First-principles data

1. Ta2AlC MAX phase [P6_3/mmc, no. 194]: r²SCAN-L (remark: the same as without the splitting, since it is a metal in r²SCAN-L) highest vibrational frequency at Γ including longitudinal-transverse optical splitting 650 1/cm
2. monoclinic K3YF6: r²SCAN+rVV10 highest vibrational frequency at Γ including longitudinal-transverse optical splitting 477 1/cm